Calculations on Sb3Al2AsN2P2 (space group Cm) (on the lattice of In3Al2AsN2P2) with HSE06 yield a N(E) within ~0.2 eV of EF of 0.171 states/eV per atom.
With MS-B86bl, we obtain for ZrNi2P2 (space group I4/mmm) (+1% biaxial strain in the (100) plane) a cell volume per atom of 13 Å³/atom.
Calculations on PbZnSn2Sb4 (space group I-4, No. 82) (under 4.5 GPa pressure) with r2SCAN yield a lattice parameter along the a axis of 6.456 angstrom, a c of 12.60 angstrom, a calculated density of 6.303 g/cm3, a nearest-neighbor distance averaged over all atoms of 2.680 angstrom and an average distance from the Pb site to its 4 nearest neighbors of 2.965 angstrom.
Calculations on zinc-blende silicon carbide (+2.25% shear deformation between [110] and [001]) with DD-PBE0 yield a theoretical smallest direct gap of 5.561 eV. In experiments on unstrained SiC (3C, F-43m), the smallest direct gap is 6.0 eV (298 K).